compound & symmetry & system & theory & remark & result \\
\hline
tetragonal BaTiO$_3$ & P4mm & Mo-for-Ti substitution & DFT-r2SCAN & the perfect host is probably unstable at 0 K; the spin is unsure & unpaired electron count at charge +2 0.0; unpaired electron count at charge +1 1; unpaired electron count at charge -1 3; on-site magnetic moment of Mo in the -1 charge state, integrated over the PAW sphere 2.04 Bohr magnetons \\
amorphous HfO$_2$ with 6.7 OH per 100 Å² of surface & - & tetrakis(dimethylamido)hafnium adsorbed on a full inhibitor layer of methoxytrimethylsilane (bound by SiMe3(OMe) + H* → SiC3H9* + CH4O; 2.5 per nm²), less one molecule per cell,, 10 Pa gas pressure, 1.19 nm² cell & transition-state theory on HSE06-D3(BJ)//r2SCAN+rVV10 & not checked against measurements; one patch of a glass that a learned potential made; with estimated vibrations & log10(θ) at adsorption-desorption equilibrium for the intact molecule, 250 °C, reactions ignored -4.6 \\